Computed values

When substitutional Ir on the Cd site in zinc-blende cadmium(II) telluride (F4̄3m, no. 216) is calculated with DD-RSH-CAM, the full width at half maximum of the emission band at room temperature for hole capture at charge -1 is 0.29 eV.
We ran ωB97X-D3(BJ) on RuOF₄ + H₂S → Ru(OH)(SH)F₄ (addition, gas phase) (remark: spin-contaminated) and found that its ΔS_rxn at 298 K and 1 bar is -102.9 J/(mol K) and its ΔZPVE from reactants to products is 5.9 kJ mol⁻¹.
When the reaction Si-O + CH3OH → Si-OCH3 + H-O of one molecule with one Si-O bond in La₂Si₂O₇ in the amorphous state (lowest value found among bonds of this type) is calculated with r²SCAN on r²SCAN+rVV10 geometries (remark: barely checked against measurements; a learned potential made the glass; probably about 0.2 eV too low, to judge by coupled cluster on molecules; the search is unsure in glasses with a metal; the molecule may have easier ways to react), the energy of the activated complex relative to the free gas and the bare glass is 0.43 eV.
We ran r²SCAN with HSE06 band edges on a Ti interstitial in cubic ordered Ga₀.₇₅Al₀.₂₅P (P4̄3m, no. 215) (alloy with ordered site occupancies) (remark: a lower state may be missing; such peaks were too low in GaN) and found that its emission maximum assuming radiative electron capture by a center of charge +2 is 1.49 eV.
We ran transition-state theory with Eckart tunneling on PBE0-D3(BJ)//ωB97X-D3(BJ) on the gas-phase reaction SiCl₂F₂ + HF → SiClF₃ + HCl (remark: the same calculation in ωB97M-V missed its lab check on rates) and found that its log10 k_HPL at 100 °C (k in cm³/molecule/s) is -27.1, its log10 k_HPL at 200 °C (k in cm³/molecule/s) is -24.1, its log10 k_HPL at 300 °C (k in cm³/molecule/s) is -22.1 and its log10 k_HPL at 400 °C (k in cm³/molecule/s) is -20.7.
We ran r2SCAN meta-GGA on interstitial H in the SiO₂/Si(110) interface region (distance 5.2 Å into a-SiO₂ from interface 2, bonding: 1 O (charge +1), 1 Si (charge -1), EF = VBM of Si, referenced to H₂ molecules) (remark: one site in one model; its depth differs with its charge; not checked against measurements) and found that its formation energy of the defect with charge q = -1 is 2.68 eV.
We ran r²SCAN ΔSCF on r²SCAN+rVV10 geometries on a surface In atom (bonded to 3 P, and to Cl of the adsorbate; 0.3 Å below the adsorbate-free surface's top heavy atom) beside reacted Si2Cl6 (split into Cl5Si2 (on P) and Cl (on In)) on bare InP(110) (coverage 0.68 per nm²) (remark: its lab check passed, but had no case like this; its calibration, in a metal, may not carry over; other products may be lower) and found that its binding energy Eb of the indium 3d5/2 level with respect to the vacuum level of the surface without adsorbates (calibrated to one measured line) is 449.29 eV.
We ran r²SCAN ΔSCF on a Zn atom (neighbours O at 1.85 and 1.94 Å; H at 1.58 Å; nearest metal Zn at 2.88 Å; 1.58 Å from the defect) at an O vacancy with one H 2.0 Å away (charge -1; as H on metal; the missing O was bonded to 1 In and 3 Zn; the metals nearest to the vacant site are In at 1.6 Å, Zn at 1.9 Å, Zn at 2.1 Å, Zn at 2.6 Å and Zn at 3.3 Å) in a-InZnO (In:Zn = 1:1) (remark: not checked against measurements; a learned potential made the glass; it may ionize in a larger cell; metals trap two of the electrons, and in HSE06 such forms are almost never as stable as charge +1; without the cell's charged background, about 0.2 eV higher per unit of positive charge) and found that its Zn 2p chemical shift in binding energy, referenced to the average of all Zn sites in the defect-free film is 0.62 eV.
We ran HSE06 on r²SCAN geometries on an O atom (bonded to 3 Ga; 3.23 Å from the defect) at an O vacancy with one H 2.2 Å away (charge -1; as H on metal; the missing O was bonded to 2 Ga and 1 Zn; the metals nearest to the vacant site are Ga at 1.6 Å, Ga at 1.7 Å, Zn at 2.4 Å, Ga at 3.0 Å and Ga at 3.1 Å) in a-GaZnO (Ga:Zn = 5:1) (remark: such values missed their lab check; a learned potential made the glass; metals trap two of the electrons) and found that its C_Q(¹⁷O) is 5.57 MHz.
We ran HSE06 hybrid DFT on interstitial H near the interface of HfO2 on Ge(001) (1.4 Å into the amorphous HfO2 from interface 2, the lower (001) face of Ge against HfO2, bonded to 1 O at charge +1, bonded to 2 Hf at charge -1) (remark: one site in one model) and found that its total spin magnetic moment (q = +1) is 0.00 μB, its nearest-neighbor distance of the H atom, to O, charge state +1 is 0.964 Å and its atomic charge of H in the intrinsic atomic orbital basis, charge state +1 is 0.37 e.
We ran PBEsol ΔSCF on r²SCAN+rVV10 geometries on a Ti atom (in Br2Ti; bonded to 2 Br, and to 2 O of the surface) of the adsorbed product of the step O-H* + O-TiBr3* → (O)2TiBr2* + HBr (earlier: TiBr4 binds at O-H and loses Br as HBr) on TiO₂(001) (anatase, hydroxylated, terminal OH at 4.7 nm⁻²) (areal coverage of 0.78 per square nanometer) (remark: its lab check passed, but had no case like this; the real surface's full reconstruction is left out; its calibration, in a metal, may not carry over; the product may have lower forms; less sure for a transition metal in a compound) and found that its binding energy Eb of the titanium 2p3/2 level with respect to the vacuum level of the surface without adsorbates (calibrated to one measured line) is 462.49 eV.
When Si on Hf's site near the interface of monoclinic HfO2(001) on amorphous SiO2 (site 1.3 Å inside monoclinic HfO₂, counted from interface 1, coordinated to 7 O) is calculated with HISS (remark: one site in one model; a metastable level in HSE06; the same calculation in HSE06 missed its lab check), the defect level (+1/0) measured from the valence band edge of monoclinic HfO₂ is 1.38 eV, the defect level (0/-1) measured from the valence band edge of monoclinic HfO₂ is 6.14 eV and the defect level (-1/-2) measured from the valence band edge of monoclinic HfO₂ is 5.58 eV.
We ran r2SCAN meta-GGA on in-plane Cl diffusion in the Σ5 (310)/[001] symmetric tilt GB of BCC W (remark: this method missed its lab check) and found that its E_segr vs the solute in its ground-state site in bulk W (<0 = bound) is -2.18 eV.
We ran r²SCAN + one-dimensional multiphonon theory with HSE06 coupling on substitutional Hf on the Si site complexed with substitutional C on the Si site in beta-trisilicon tetranitride (spin-polarized, total moment 0 μB at charge state 0 and 1 μB at charge state -1) (remark: other routes probably dominate; such values missed their lab check badly, and real capture can be far faster) and found that its direct nonradiative multiphonon hole capture cross section at room temperature, initial charge state -1 is 2.6e-23 cm².
We ran rev-vdW-DF2 on the dissociation of adsorbed NiCl₂ into adsorbed NiCl and Cl on Ni/Si-terminated NiSi(111) with 5.2 preadsorbed I atoms per nm² (surface cell area 1.16 nm²) (remark: this method missed its lab check on clean surfaces' barriers; the barrier may be too high, as the path starts above the reactants' lowest state; the saddle has no imaginary mode on a rigid slab; the layer rearranges into a higher form than its reference, and a lower one may exist; the saddle is mainly another motion than the bond's breaking) and found that its transition-state energy relative to that on the clean surface, both referenced to the gas phase is 1.48 eV.
When the product complex of the gas-phase oxygen transfer NbHCp2 + N2O → NbH(O)Cp2 + N2 (triplet state) is calculated with ωB97M-V//ωB97X-D3(BJ) (remark: not checked against measurements), the enthalpy at 298 K with respect to the infinitely separated reactants is -172.6 kJ mol⁻¹.
We ran ωB97M-V/SMD//B3LYP-D4 on the aqueous GaF₂(H₂O)-NHGa(OH)₂(H₂O) + HCl reaction (Ga–N cleavage, GaN cluster model) (via initial addition of the incoming ligand to the metal, 1 M etchant as a preformed complex, 3 added explicit waters) (remark: this method missed its lab check; the metal has fewer neighbors than in many solids, so may react far more easily than its film; the metal may hold too few waters; ωB97M-V's barriers on metals are below measured ones; forms with a further bridge, which can be much lower, were left out) and found that its Gibbs energy of activation at 25 °C taken as the largest increase from the reactants or any preceding minimum is 58.0 kJ mol⁻¹ and its log10(k_Eyring/s⁻¹) per bond at 25 °C with 1 mol/L pre-associated etchant is 2.6.
We ran DD-PBE0 on HSE06 geometries on a Zn-on-Ga antisite complexed with substitutional Li on the Zn site in monoclinic indium gallium zinc oxide (InGaZnO₄) (P2/m, no. 10) (Ga and Zn ordered in rows, charge -1, spin 1/2, about C1 symmetry, nucleus: Ga with 4 O at 1.83 to 1.88 Å, 2.65 Å from the atom with the most spin) and found that its nuclear quadrupole coupling constant (NQCC) of gallium-69 is 13.0 MHz and its spin density integrated over the atom's Voronoi cell is -0.002 electrons.
We ran r²SCAN ΔSCF on a H interstitial complexed with substitutional Zn on the Ga site in zinc-blende gallium monophosphide (F4̄3m, no. 216) (charge 0, atom: P with 1 H at 1.41 Å and 3 Ga at 2.36 Å, 1.4 Å from the defect) (remark: such values missed their lab check, which had only other elements; one k-point can split like atoms by about 0.3 eV) and found that its EB(P 2p) − EB(P 2p, perfect crystal) is 0.64 eV, its initial-state P 2p binding-energy shift with respect to the pristine crystal is 0.45 eV and its final-state relaxation contribution to the P 2p BE shift from the perfect-lattice value is 0.19 eV.
We ran HSE06 ΔSCF on r²SCAN+rVV10 geometries on a surface Ga atom (bonded to H and 3 N; 0.1 Å above the adsorbate-free surface's top heavy atom; one of 2 alike) beside reacted Si2H6 (split into H4Si2 (on N) and 2 × H (on Ga)) on bare GaN(101̄0) surface (areal coverage of 1.01 per square nanometer) (remark: its lab check passed, but had no case like this; other products may be lower) and found that its Ga 2p3/2 CLS relative to the substrate component is 0.34 eV.
When an O atom (neighbours Ga at 1.87 Å (which has 4 O), In at 2.13 Å (6 O), In at 2.35 Å (6 O), In at 2.43 Å (5 O)) in amorphous 5:1:6 indium-gallium-zinc oxide (no defects, quench #7) is calculated with HSE06 ΔSCF on r²SCAN geometries (remark: not checked against measurements; a learned potential made the glass), the O 1s chemical shift in binding energy, referenced to the average of all O sites in the defect-free film is 0.18 eV.
When substitutional Ga on the Al site complexed with substitutional Ca on the Al site in wurtzite aluminium nitride (P6₃mc, no. 186) (q = +1, S = 1, approximate C1 symmetry) is calculated with HSE06 hybrid DFT, the net spin magnetization summed over all Al sites is 0.00 electrons, the net spin magnetization summed over all Ca sites is 0.10 electrons, the net spin magnetization summed over all Ga sites is -0.01 electrons and the net spin magnetization summed over all N sites is 1.91 electrons.
We ran PBEsol ΔSCF on r²SCAN+rVV10 geometries on a C atom (bonded to H, 2 C and Hf; one of 10 alike) of intact adsorbed HfCp2Cl2 on bare TiN(100) (coverage 0.86 per nm²) (remark: not checked against measurements; the hole is probably overscreened in this small cell; a charge-transfer final state, so the main line may lie higher) and found that its core-level C 1s binding-energy shift (relative to C bonded to H, 2 C and Hf in gaseous HfCp2Cl2, after adding the adsorbate-free surface's work function) is -2.29 eV.
When a N-on-B antisite in hexagonal boron nitride (at the measured lattice, charge +1, spin 1/2, about D3h symmetry, nucleus: B with 3 N at 1.42 to 1.48 Å, 2.5 Å from the atom with the most spin, mean of 6 alike) is calculated with r²SCAN on HSE06 geometries (remark: in a test radical the isotropic part was over 25% off the all-electron value), the isotropic hyperfine parameter a for ¹¹B is -3.78 MHz and the ¹¹B anisotropic hyperfine constant b (A∥ = a + 2b) is 0.71 MHz.